Q: What does harmonic transition-state theory on r2SCAN+rVV10//rev-vdW-DF2 give for the dissociation of adsorbed cyclo[CH(SiI)CHCHCHCH] into adsorbed Cp and SiI on Si-terminated RhSi(011) (MnP structure, axes b < a < c) (remark: the same calculation in rev-vdW-DF2 missed its lab check on barriers; further bonds break past the saddle)?
A: The log10 kf(200 °C) in s⁻¹ is 5.5, the log10 kf(300 °C) in s⁻¹ is 6.9, the log10 kf(400 °C) in s⁻¹ is 7.9 and the log10 of the reverse rate coefficient in s⁻¹ per surface site at 300 °C, for unit coverages of the reacting species is 11.7.

Task: estimate the harmonic transition-state theory on optB88-vdW//rev-vdW-DF2 result for CH4* → CH3* + H* on Co/Si-terminated CoSi2(110) (remark: the same calculation in rev-vdW-DF2 missed its lab check on barriers).
Answer: log10 kf(200 °C) in s⁻¹ 0.5, log10 kf(300 °C) in s⁻¹ 2.2, log10 kf(400 °C) in s⁻¹ 3.4, log10 of the reverse rate coefficient in s⁻¹ per surface site at 300 °C, for unit coverages of the reacting species 5.3 and log10 of the reactive sticking probability at 300 °C -8.8

Q: What does harmonic transition-state theory on r2SCAN+rVV10//rev-vdW-DF2 give for the reaction CCHCHC(CC)CC* → CCHCHCCC* + C2* on Ru(10-11) (remark: the same calculation in rev-vdW-DF2 missed its lab check on barriers; the barrier may be far too high, as the path may not begin at the reactant's lowest pose)?
A: The log10 kf(200 °C) in s⁻¹ is 1.5, the log10 kf(300 °C) in s⁻¹ is 3.7, the log10 kf(400 °C) in s⁻¹ is 5.2 and the log10 of the reverse rate coefficient in s⁻¹ per surface site at 300 °C, for unit coverages of the reacting species is -1.7.

Q: What does harmonic transition-state theory on rev-vdW-DF2 give for decomposition of adsorbed SiCl(CH3)2 to adsorbed SiClCH3 and adsorbed CH3 on the W(110) surface (remark: this method missed its lab check on barriers; further bonds break past the saddle)?
A: The log10 kf(200 °C) in s⁻¹ is 7.5, the log10 kf(300 °C) in s⁻¹ is 8.4, the log10 kf(400 °C) in s⁻¹ is 9.1 and the log10 of the reverse rate coefficient in s⁻¹ per surface site at 300 °C, for unit coverages of the reacting species is 7.1.

Task: estimate the harmonic transition-state theory on RPBE//rev-vdW-DF2 result for NH2* → NH* + H* on Al/Ni-terminated NiAl(110).
Answer: log10 kf(200 °C) in s⁻¹ 3.3, log10 kf(300 °C) in s⁻¹ 5.0, log10 kf(400 °C) in s⁻¹ 6.2 and log10 of the reverse rate coefficient in s⁻¹ per surface site at 300 °C, for unit coverages of the reacting species 4.0

Q: What does harmonic transition-state theory on optB88-vdW//rev-vdW-DF2 give for the conversion of adsorbed RhCl3 and adsorbed hydrogen into adsorbed RhCl2 and adsorbed HCl on Rh(111) (remark: the same calculation in rev-vdW-DF2 missed its lab check on barriers; only an estimate, as no saddle converged)?
A: The log10 of the forward rate constant in s⁻¹ at 200 °C, per site at unit coverages is 0.6, the log10 of the forward rate constant in s⁻¹ at 300 °C, per site at unit coverages is 2.9, the log10 of the forward rate constant in s⁻¹ at 400 °C, per site at unit coverages is 4.6 and the log10 of the reverse rate coefficient in s⁻¹ per surface site at 300 °C, for unit coverages of the reacting species is 12.1.

Task: estimate the harmonic transition-state theory on r2SCAN+rVV10//rev-vdW-DF2 result for the conversion of adsorbed CH3CHCH and adsorbed oxygen into adsorbed CH3CHC and adsorbed OH on Co(0001) (remark: the same calculation in rev-vdW-DF2 missed its lab check on barriers).
Answer: log10 of the forward rate constant in s⁻¹ at 200 °C, per site at unit coverages 3.8, log10 of the forward rate constant in s⁻¹ at 300 °C, per site at unit coverages 5.5, log10 of the forward rate constant in s⁻¹ at 400 °C, per site at unit coverages 6.7 and log10 of the reverse rate coefficient in s⁻¹ per surface site at 300 °C, for unit coverages of the reacting species 4.7

Task: estimate the harmonic transition-state theory on RPBE//rev-vdW-DF2 result for the decomposition of CH3CH2CH2CH2* into CH3CH2CH2CH* and H* over Ni/Si-terminated NiSi(010) (lattice constants ordered b < a < c).
Answer: log10 kf(200 °C) in s⁻¹ -1.7, log10 kf(300 °C) in s⁻¹ 0.9, log10 kf(400 °C) in s⁻¹ 2.7 and log10 of the reverse rate coefficient in s⁻¹ per surface site at 300 °C, for unit coverages of the reacting species 0.2